detailed balance with unit sticking on rev-vdW-DF2 gives Al(C2H5)Cl2 adsorbed on Al/Rh-terminated RhAl(110) (remark: this method missed its lab check on binding energies) a log10 k_des(200 °C) in s⁻¹ of -2.8, a log10 k_des(300 °C) in s⁻¹ of 0.7 and a log10 k_des(400 °C) in s⁻¹ of 3.0.